{"formula": "amorphous Al₂O₃ with 7.2 OH/nm²", "case": "reaction [C5H9O2]* + Mo(CO)6 → [C5H9O2]Mo(CO)5* + CO at a full inhibitor layer of pivalic acid (bound by tBuCOOH + OH* → C5H9O2* + H2O; 3.6 per nm²), less one molecule per cell,, 1.11 nm² cell, gas at 10 Pa", "xc": "transition-state theory on rev-vdW-DF2//r²SCAN+rVV10", "remark": "not checked against measurements; one patch of a glass that a learned potential made; the slab has a lower form; with estimated vibrations", "base-10 logarithm of the per-site net rate in s⁻¹ at 150 °C, assuming no competing reactions": -18.5, "base-10 logarithm of the per-site net rate in s⁻¹ at 250 °C, assuming no competing reactions": -15.0, "base-10 logarithm of the per-site net rate in s⁻¹ at 350 °C, assuming no competing reactions": -12.6}
{"formula": "hydroxylated bixbyite Y2O3(111), with 3.1 bridging OH per nm²", "case": "reaction OH* + EtSH → SEt* + H2O (surface group's replacement), 1.94 nm² cell", "xc": "ωB97M-V//r²SCAN+rVV10", "remark": "not checked against measurements; the product isn't quite the equation's", "energy change on going from the separated reactants to the separated products [eV]": -0.25, "product-complex energy relative to the separated reactants (products adsorbed, not yet desorbed) [eV]": -0.75, "ΔE_des of the gaseous product [eV]": 0.50}
{"formula": "germanium (100) surface in the 2×1 reconstruction with one hydrogen atom at each end of every dimer", "case": "etch step (*Ge)2(*GeH)GeH + H2O(g) + H2O(g) → (*Ge)(*GeH)GeH(OH) + *GeH + H2O(g) (H2O breaking the Ge-Ge back bond, with a second H2O as the proton's relay), 1.28 nm² cell", "xc": "r²SCAN+rVV10", "Ge-O distance at the transition state (a bond that the reaction forms) [Å]": 1.88, "O-H distance at the transition state (a bond that the reaction forms) [Å]": 1.06, "Ge-H distance at the transition state (a bond that the reaction forms) [Å]": 1.85, "O-H distance at the transition state (a bond that the reaction breaks, shorter of two) [Å]": 1.21, "O-H distance at the transition state (a bond that the reaction breaks, longer of two) [Å]": 1.42, "scissile Ge–Ge bond length in the transition-state geometry [Å]": 3.55}
{"formula": "gas-phase ion-pair dissociation e⁻ + PtBr(CO) → Pt(CO)⁺ + Br⁻ + e⁻", "xc": "PBE0-D3(BJ)//ωB97X-D3(BJ)", "remark": "not checked against measurements", "thermochemical threshold at 0 K [eV]": 8.64}
{"formula": "Cl⁻ binding to [Mo(H₂O)₆]³⁺ in water to give [MoCl(H₂O)₅]²⁺ and H₂O", "xc": "ωB97M-V/SMD//B3LYP-D4 with no outer waters", "remark": "this method missed its lab check; the method's mean absolute error on like measurements is 8.1 log units", "log10 of the stability constant at 25 °C": 11.7, "Δ_rG° at 25 °C [kJ/mol]": -66.6}
{"formula": "W(C2H5)Cl5 adsorbed on W(110)", "xc": "rev-vdW-DF2", "remark": "some starts fell apart, so it may be short-lived", "nearest-neighbour Cl_ads–W_surf distance [Å]": 2.48, "intramolecular W–C bond length of the adsorbed species [Å]": 2.11, "C–C bond distance in the adsorbate [Å]": 1.52, "largest W-Cl bond length inside the adsorbate [Å]": 2.65}
{"formula": "polycrystalline fcc Cu conductor line with an insulating liner 2 nm thick", "case": "trench twice as deep as wide, 295 K, diffuse walls, grains as long as the conductor is wide", "xc": "LAK + a Boltzmann-Landauer line model", "remark": "not checked against measurements; some of the line model's inputs missed their lab checks; the grain boundaries' resistance may not be converged; the grain boundaries' resistance may depend on the cell", "interconnect line resistance per unit length, trench width 10 nm [Ω/μm]": 1130, "interconnect line resistance per unit length, trench width 15 nm [Ω/μm]": 252, "interconnect line resistance per unit length, trench width 20 nm [Ω/μm]": 98.0, "interconnect line resistance per unit length, trench width 50 nm [Ω/μm]": 7.23}
{"formula": "amorphous oxide with a metal composition of In:Ga:Zn = 3:1:2", "case": "In atom (bonded to 5 O; 3.75 Å from the defect) at an O vacancy (charge +2; the missing O was bonded to 1 In and 3 Zn; nearest metals Zn at 2.2 Å, In at 2.3 Å, Zn at 2.5 Å, Zn at 2.5 Å and Zn at 3.4 Å)", "xc": "HSE06 on r²SCAN geometries", "remark": "such values missed their lab check, which had only other elements; a learned potential made the glass", "nuclear quadrupole interaction constant C_Q(¹¹⁵In) [MHz]": 246}
{"formula": "bulk LaF3", "sg": "P-3c1", "case": "etch reaction LaF3(s) + iPrOH(g) → LaF2(OiPr)(g) + HF(g)", "xc": "ωB97M-V//r²SCAN+rVV10", "remark": "only r2SCAN+rVV10 has a lab check's verdict", "energy of the overall reaction per atom removed [eV]": 5.36}
{"formula": "Mg₂Rh", "sg": "I4/mmm", "case": "(111) top surface, current in that plane and perpendicular to [1-10], single crystal with fully diffuse surfaces", "xc": "r²SCAN + a Boltzmann size-effect model", "remark": "not checked against measurements; its bulk resistivity comes from a calculation that missed its lab check", "thin-film resistivity at 295 K and 5 nm thickness [μΩ cm]": 13.4, "thin-film resistivity at 295 K and 10 nm thickness [μΩ cm]": 9.30, "thin-film resistivity at 295 K and 20 nm thickness [μΩ cm]": 7.08}
{"formula": "diamond cubic silicon", "case": "Se–Se complex (Se_Si–Se_Si), charge 0, atom: Se with 3 Si at 2.41 to 2.42 Å, part of the defect", "xc": "PBEsol ΔSCF on r²SCAN geometries", "remark": "such values missed their lab check, which had only other elements; one k-point can split like atoms by about 0.3 eV; less sure, as charge may have moved towards the hole", "Se 3d core-level binding energy shift relative to substitutional Se on the Si site in charge state 0 [eV]": -0.50}
{"formula": "4H-silicon carbide", "sg": "P6₃mc", "case": "K atom occupying a Si lattice site (K_Si), on the 2a site with 4 C neighbours at a mean 1.88 Å", "xc": "DFT-r2SCAN", "remark": "this charge state isn't settled", "shortest K–C separation, defect charge +1 [Å]": 2.34, "off-centre displacement of the K atom at charge +1 [Å]": 0.02}
{"formula": "bare CoSi2(111), ending in a Si-Co-Si trilayer", "case": "Se atom (in HSe; bonded to H, and to Si and Co of the surface) of reacted H2Se (split into HSe (on Co and Si) and H (on Co)), coverage 0.91 per nm²", "xc": "PBEsol ΔSCF on r²SCAN+rVV10 geometries", "remark": "not checked against measurements; other products may be lower", "Se 3d5/2 chemical shift from selenium bonded to 2 H in the free H₂Se molecule, vacuum-referenced by adding the adsorbate-free surface's work function [eV]": -2.26}
{"formula": "gaseous AlMe2(Me-amd)", "case": "name: (N,N'-dimethylacetamidinato)dimethylaluminium", "xc": "B2GP-PLYP-D3(BJ)//ωB97X-D3(BJ)", "remark": "not checked against measurements; the ion is at best metastable", "vertical detachment energy (VDE) of the anion [eV]": 0.37}
{"formula": "Ru(0001) clean surface", "case": "reaction SiCl4 → SiCl3* + Cl* (dissociative adsorption), 1.01 nm² cell", "xc": "r²SCAN+rVV10", "Bader charge on the reacting Ru atom in the transition state [e]": -0.04, "Bader charge on the reacting Si atom in the transition state [e]": 2.79, "Bader charge on the reacting Cl atom in the transition state [e]": -0.74}
{"formula": "antipolar o-phase of ZrO₂ with space group P 2_1/b 2_1/c 2_1/a (Pbca)", "case": "stress-free", "xc": "DFT (LDA)", "remark": "not checked against measurements", "E − E_Pca2_1 [meV per formula unit]": -13.2}
{"formula": "Mo(110) surface with a 1/2 ML (2×1) oxygen overlayer in threefold sites", "case": "O atom (in CHO2; bonded to C, and to Mo of the surface; accepting an H bond from O) of reacted HCOOH (split into CHO2 (on Mo) and H (on O)), coverage 0.89 per nm²", "xc": "r²SCAN+rVV10", "remark": "other products may be lower", "oxygen–carbon bond length [Å]": 1.25, "O–Mo bond length to the surface [Å]": 2.20, "H-bond distance as acceptor, measured to the H on the donor O [Å]": 2.02, "vertical position with respect to the top non-H surface atom prior to adsorption [Å]": 0.9}
{"formula": "o-hafnium oxide", "sg": "Pca2₁", "case": "Si atom occupying an O lattice site (Si_O), on the 4a site with 3 Hf + 1 O neighbours at a mean 2.21 Å", "xc": "DD-RSH-CAM", "shortest Si–O separation, defect charge +6 [Å]": 1.75, "off-centre displacement of the Si atom at charge +6 [Å]": 1.75, "shortest Si–O separation, defect charge +2 [Å]": 1.71, "off-centre displacement of the Si atom at charge +2 [Å]": 1.12, "shortest Si–O separation, defect charge 0 [Å]": 1.79, "off-centre displacement of the Si atom at charge 0 [Å]": 0.88}
{"formula": "reaction GaO(OH)(g) → GaO(g) + OH(g)", "xc": "r²SCAN-D4//ωB97X-D3(BJ)", "remark": "not checked against measurements", "bond dissociation energy (BDE) at 0 K [eV]": 3.64}
{"formula": "atomic H on the Rh(111) surface", "case": "the most weakly bound atom of an adsorbed layer of 10.6 H atoms/nm² (6 per cell), with the others left on the surface, most stable site", "xc": "rev-vdW-DF2", "H height above the topmost atoms of the clean surface [Å]": 1.01, "shortest H–Rh distance [Å]": 1.85, "distance from H to its nearest H neighbor in the adlayer [Å]": 2.69, "net charge on hydrogen (Bader partitioning) [e]": -0.13}
{"formula": "reaction Ti(CH3CH(CH3)O)4(NH3)* → Ti(CH3CH(CH3)O)4(NH2)* + H* on N/Ti-terminated TiN(100)", "xc": "harmonic transition-state theory on optB88-vdW//rev-vdW-DF2", "remark": "the same calculation in rev-vdW-DF2 missed its lab check on barriers; the barrier may be too low, as DFT didn't follow the whole path", "log10 of the rate constant of the forward reaction in s⁻¹ at 200 °C": -10.1, "log10 of the rate constant of the forward reaction in s⁻¹ at 300 °C": -6.0, "log10 of the rate constant of the forward reaction in s⁻¹ at 400 °C": -3.1, "log10 k_b (s⁻¹ per site, unit coverages) at 300 °C": -8.1}
{"formula": "an interstitial N2 molecule in amorphous InGaZnO4 of low density (4.75 g/cm³)", "case": "at a site beside a void where it rests at charge 0 as an N2 molecule, with N bonded to no metal, and N bonded to no metal, Fermi level at the conduction band minimum, against N2 gas", "xc": "DFT-HSE06", "remark": "a learned potential made the glass; not checked against measurements; without dispersion; one site in one model", "E_form, charge state 0 [eV]": -0.01}
{"formula": "substitutional P at a Si dangling-bond site back-bonded to three N atoms near the SiO₂/Si₃N₄ interface", "case": "6.8 Å into the amorphous Si3N4 from interface 1", "xc": "DFT-r2SCAN", "remark": "one site in one model; the glass itself may hold the carrier; the same calculation in HSE06 missed its lab check", "(+2/0) charge transition level above the VBM of amorphous Si₃N₄ [eV]": 0.97, "(0/-2) charge transition level above the VBM of amorphous Si₃N₄ [eV]": 2.62}
{"formula": "trimethyl(pyrrolidino)silane adsorbed on amorphous SiO2 with 4.1 Si-CH3 per nm²", "case": "coverage 0.69 per nm², intact", "xc": "r²SCAN+rVV10", "remark": "one small patch, and a learned potential made the glass", "closest-contact distance between adsorbate N and surface H atoms not bonded to each other [Å]": 2.44, "largest Δr(C–C) upon adsorption [Å]": 0.016, "largest-magnitude change in C-N bond length on adsorption (signed) [Å]": 0.013, "largest-magnitude change in Si-N bond length on adsorption (signed) [Å]": 0.012}